- BaMnCoP2 (I-4m2), (100) surface, 3.8 Å thick layer: r2SCAN N(E) within ~0.2 eV of E_F 0.518 states/eV per atom, spin polarization P close to the Fermi level -1.02 %, maximum local spin moment 3.751 μB
- Sr2ZrSnO6 (P21/c): rigid-ion Morse (force field) shear modulus (VRH average) 85.33 GPa, polycrystalline Young's modulus (Hill) 215.7 GPa, Hill-averaged Poisson ratio 0.264, v_L (polycrystal) 6.755 km/s, v_t (polycrystal) 3.825 km/s, Debye temperature (elastic) 529.2 K
- Ta2O5 (Cmmm): CAM-B3LYP computed width of the largest electronic gap close to E_F 6.779 eV, computed HOMO-LUMO gap 6.779 eV [experimental value: Ta2O5 (phase not stated): band gap = 3.9 eV]
- BiSe2 (C2/m), free-standing 2D crystal, 3 monolayers: rVV10 conduction band minimum below the vacuum level 4.28 eV
- BaSr2Ga2Si2, (010)-oriented slab, thickness ≈ 12 Å, indices referred to the ordered cell, La substituted for the outermost Ba: HSE06 N(E) within ~0.2 eV of E_F 0.405 states/eV per atom
- Nb8As3P5 (Pmm2), antimony dopant on a phosphorus site (site 3 of 5), Sb doping level: 20%: vdW-DF3-opt2 N(E) within ~0.4 eV of E_F 0.349 states/eV per atom
- PtZn3 (Pmmn), gold dopant on a platinum site, 1/8 substitution: N12 N(E) within ~0.4 eV of E_F 0.274 states/eV per atom
- β-W, (110) surface, 8.0 Å thick layer: PBEsol E_surf 3.90 J/m² [experimental value: W (Im-3m): mean surface energy = 2.8 J/m² (crystal-vapor)]
- Ir5CoAl4, (110)-oriented slab, thickness ~8 Å, Rh replacing the outermost Co atoms: HISS magnetic moment 0.25 μ_B/atom
- CdZn5S5Se (Cm), chlorine dopant on a sulfur site (site 1 of 5), 1/15 substitution: HSE06 (remark: doubtful: it includes the strain energy of another functional's geometry) ΔE_sub 1.36 eV
- LiNi2P2 (I4/mmm): MS-PBEl N(E) within ~0.4 eV of E_F 0.492 states/eV per atom
- 6R-TaS2 (R3m), lead dopant on a tantalum site (site 2 of 2), 1/8 substitution: OFR2 N(E) within ~0.4 eV of E_F 0.431 states/eV per atom